Calculated properties

Ge₅Si [P3m1, no. 156], +0.8% uniaxial strain along [0001] | DFT-r2SCAN | volume per atom 22.4 Å3/atom